* Pt2Se3Te in P2/m, neutral vacant Te site (Va_Te), vs. pure elements, 24 atoms/cell: r2SCAN+rVV10 E_form 1.99 eV